Calculated properties

Lu2Ti3O7S2 in P21/m, #11, wavelength: 420 by HSE06 => index of refraction at λ = 420 nm (HSE06) 2.41, Δn at 420 nm (HSE06 bands) 0.130